Calculated properties

hydroxylated monoclinic ZrO₂(-111) surface with a bridging OH density of 4.5 nm⁻², reaction O-H* + O-Zr(NEtMe)3* → (O)2Zr(NEtMe)2* + HNEtMe (later ligand exchange; following O-H* + Zr(NEtMe)4 → O-Zr(NEtMe)3* + HNEtMe; the grafted Zr is bonded to two O of the surface), 1.33 nm² cell
functional: r2SCAN+rVV10
remark: this method missed its lab check on barriers
activation barrier: 1.16 eV
reverse barrier (from the adsorbed products): 0.55 eV

aqueous half-reaction [Cu(C2H3N)(H2O)5]²⁺ + e⁻ ⇌ [Cu(C2H3N)(H2O)3]⁺ + 2 H2O, ligand, in any protonation state: acetonitrile
functional: ωB97M-V/SMD//B3LYP-D4 with no outer waters and a literature proton hydration energy
remark: this method missed its lab check; the method's mean absolute error on like measurements is 0.49 V
standard reduction potential vs SHE: 0.96 V

clean AlAs(110), band of the As-H stretch of AsH bonded to Al and C (one mode per cell) at the reacting site after the step AsH2C(CH3)3(g) → AsHC(CH3)3* + H* (at two bonded surface atoms (bare Al and bare As)), 1.4 nm² cell
functional: PBEsol
remark: the product may have lower forms
harmonic wavenumber: 2053 cm-1

gas-phase reaction Zr(N(CH3)2)3Cp → Zr(CH3NCH2)(N(CH3)2)Cp + HN(CH3)2
functional: r2SCAN+rVV10//PBE0-D3(BJ)
remark: the same calculation in ωB97M-V missed its lab check on main-group barriers; the saddle lies below the separated products
activation enthalpy at 298 K (one step): 116.1 kJ/mol

Ga-Zn-O in the amorphous phase (Ga:Zn at. ratio 5:1), Ga atom (bonded to 4 O; 2.36 Å from the defect) at interstitial H (charge +1; as a hydroxyl; nearest metals Ga at 2.4 Å, Ga at 2.6 Å, Ga at 2.6 Å, Ga at 2.8 Å and Ga at 3.4 Å)
functional: LAK on r2SCAN geometries
remark: such values missed their lab check; a learned potential made the glass; includes a lasting rearrangement of the glass
quadrupole coupling C_Q of ⁷¹Ga: -18.4 MHz

amorphous indium gallium zinc oxide with an atomic ratio of In:Ga:Zn = 3:1:1, Ga atom (neighbours O at 1.80, 1.85 and 1.85 Å; nearest metal In at 3.02 Å; 1.98 Å from the defect) at an O vacancy (charge +1; the missing O was bonded to 3 In and 1 Ga; nearest metals In at 1.9 Å, Ga at 2.0 Å, In at 2.7 Å, In at 2.7 Å and In at 3.6 Å)
functional: LAK on r2SCAN geometries
remark: a learned potential made the glass; this form is never the stable one in HSE06
net s spin on the atom (in its PAW sphere): 0.024 electrons
net p spin on the atom (in its PAW sphere): 0.045 electrons
net d spin on the atom (in its PAW sphere): 0.014 electrons

surface reaction cyclo[CH₂CH₂CHCHCH](ads) → CpH(ads) + H(ads) on Al/Ni-terminated NiAl(110)
functional: harmonic transition-state theory on RPBE//rev-vdW-DF2
log10 of the forward rate constant in s⁻¹ (200 °C): 8.3
log10 of the forward rate constant in s⁻¹ (300 °C): 9.3
log10 of the forward rate constant in s⁻¹ (400 °C): 9.9
log10 of the backward rate constant in s⁻¹ (300 °C, per site at unit coverages): 9.5

Pt(111) with subsurface interstitial B, 2.1 B atoms/nm², most stable site 2.15 to 4.3 Å deep
functional: RPBE on rescaled rev-vdW-DF2 geometries
remark: the same calculation in rev-vdW-DF2 missed its lab check on pure metals
absorption energy (B taken from gaseous BH3 minus 3/2 H2, negative if exothermic): -1.30 eV
energy relative to B on the surface: 0.06 eV

amorphous Si₃N₄ film surface with NH₂ and NH site densities of 4.3 and 4.3 nm⁻², respectively, reaction [C2H3O2]* + Mo(C6H6)2 → [C2H3O2]Mo(C6H6)* + C6H6 at a full inhibitor layer of acetic acid (bound by AcOH + NH2* → C2H3O2* + NH3; 4.3 per nm²), 1.16 nm² cell
functional: HSE06-D3(BJ)//r2SCAN+rVV10
remark: not checked against measurements; from a constrained structure, not a true saddle; its edge-sharing tetrahedra may be unusually reactive; one patch of a glass that a learned potential made; the slab has a lower form; the true top may be higher
activation barrier (from the adsorbed state): 0.85 eV

the gas-phase reaction AlH2(iPr-amd) → AlH(iPr-amd) + H, iPr-amd: N,N'-diisopropylacetamidinate
functional: a collision-limit estimate on ωB97M-V//PBE0-D3(BJ) with Lindemann falloff
remark: not checked against measurements
log10 of an upper bound on the rate constant in s⁻¹ (300 °C, in 100 Pa of N2): -17.6

gaseous MoCl2(NH2), name: amidodichloromolybdenum
functional: binary-encounter-Bethe (BEB) theory on Hartree-Fock orbitals with an ωB97M-V threshold
remark: not checked against measurements; Hartree-Fock's electronic state may differ from DFT's
electron-impact ionization rate coefficient (Maxwellian electrons, kT = 2 eV): 3e-16 m³/s
electron-impact ionization rate coefficient (Maxwellian electrons, kT = 3 eV): 2.6e-15 m³/s
electron-impact ionization rate coefficient (Maxwellian electrons, kT = 5 eV): 1.7e-14 m³/s
electron-impact ionization rate coefficient (Maxwellian electrons, kT = 10 eV): 9.2e-14 m³/s

amorphous indium gallium zinc oxide with an atomic ratio of In:Ga:Zn = 2:2:1, H atom (neighbours Ga at 1.58 Å (which has 3 O); nearest O at 2.57 and 2.71 Å) at interstitial H (charge -1; as H on metal; nearest metals Ga at 1.6 Å, In at 2.5 Å, Zn at 3.3 Å, Zn at 3.3 Å and In at 3.3 Å)
functional: LAK on r2SCAN geometries
remark: such values missed their lab check, which had only other elements; a learned potential made the glass; usually not the lowest form at this charge
quadrupole coupling C_Q of ²H: 0.080 MHz
field-gradient asymmetry η: 0.05